A neutral Si vacancy (V(Si)) in FeB-type TiSi (32-atom cell) was studied in r2SCAN, where its mean outward shift of the defect site's first shell of neighbours equals -0.015 Å and its largest shift of a host atom equals 0.119 Å.

Neutral antisite Li on the Pd sublattice (Li(Pd)) in cubic Li2PdAl (space group F-43m) (32-atom cell) was studied in PBE, where its mean outward shift of the defect site's first shell of neighbours equals 0.059 Å and its largest shift of a host atom equals 0.118 Å.

A neutral Zr vacancy (V(Zr)) (3-fold site) in trigonal ordered ZrS1.5Te0.5 (space group P3m1) (24-atom cell) was studied in PBE+D3(BJ), where its mean outward shift of the defect site's first shell of neighbours equals -0.077 Å and its largest shift of a host atom equals 0.306 Å.

Within r2SCAN, a neutral In vacancy (V(In)) (site 2 of 2) in monoclinic In2GaAl2P5 (space group Cm) (30-atom cell) is found to have a mean outward shift of the defect site's first shell of neighbours of -0.212 Å and a largest shift of a host atom of 0.332 Å.

A neutral In vacancy in InGa2AlO6 (space group R3) (40-atom cell) was studied in LDA, where its mean outward shift of the defect site's first shell of neighbours equals 0.103 Å and its largest shift of a host atom equals 0.192 Å.

Neutral antisite Zn on the Na sublattice (Zn(Na)) in orthorhombic Na2ZnS2 (space group Ibam) (30-atom cell) was studied in PBE, where its mean outward shift of the defect site's first shell of neighbours equals -0.041 Å and its largest shift of a host atom equals 0.129 Å.

A neutral S vacancy (V(S)) (site 3 of 4) in trigonal ordered Hf0.75Zr0.25S2 (space group P-3m1) (36-atom cell) was studied in rVV10, where its mean outward shift of the defect site's first shell of neighbours equals 0.325 Å and its largest shift of a host atom equals 0.346 Å.

Within r2SCAN+D3(BJ), a neutral Se vacancy (V(Se)) (next to 3 Sn) in trigonal NbSnSe4 (space group P-3m1) (24-atom cell) is found to have a mean outward shift of the defect site's first shell of neighbours of -0.023 Å and a largest shift of a host atom of 0.580 Å.

Within PBE, neutral antisite Al on the Ga sublattice (Al(Ga)) (site 2 of 3) in trigonal ordered Ga0.5Al0.5N (space group P3m1) (48-atom cell) is found to have a mean outward shift of the defect site's first shell of neighbours of -0.052 Å and a largest shift of a host atom of 0.062 Å.

Within LDA, a neutral O vacancy (V(O)) (next to 3 Mg and 1 Zn) in monoclinic ordered Mg0.5Zn0.5O (space group C2/m) (32-atom cell) is found to have a mean outward shift of the defect site's first shell of neighbours of -0.046 Å and a largest shift of a host atom of 0.280 Å.

A neutral O vacancy (V(O)) (3-fold site) in alpha-LiBO2 (32-atom cell) was studied in r2SCAN, where its mean outward shift of the defect site's first shell of neighbours equals -0.296 Å and its largest shift of a host atom equals 0.631 Å.

Within PBEsol, a neutral B vacancy (V(B)) in rhombohedral BaB6 (space group R-3m) (under +3% of biaxial strain in the (111) plane, 28-atom cell) is found to have a mean outward shift of the defect site's first shell of neighbours of 0.111 Å and a largest shift of a host atom of 0.230 Å.

Within r2SCAN, a neutral Mg vacancy in wurtzite MgTe (space group P63mc) (36-atom cell) is found to have a mean outward shift of the defect site's first shell of neighbours of -0.050 Å and a largest shift of a host atom of 0.130 Å.

Within r2SCAN, a neutral Si vacancy (next to 6 Hf and 2 Si) in C49 HfSi2 (space group Cmcm) (30-atom cell) is found to have a mean outward shift of the defect site's first shell of neighbours of -0.051 Å and a largest shift of a host atom of 0.300 Å.

Neutral antisite Y on the La sublattice (Y(La)) in orthorhombic LaYAl2O6 (space group Imm2) (60-atom cell) was studied in PBE, where its mean outward shift of the defect site's first shell of neighbours equals -0.041 Å and its largest shift of a host atom equals 0.121 Å.

Within r2SCAN, neutral antisite Ag on the As sublattice (Ag(As)) in rhombohedral SrAg4AsSb (space group R3m) (28-atom cell) is found to have a mean outward shift of the defect site's first shell of neighbours of 0.105 Å and a largest shift of a host atom of 0.477 Å.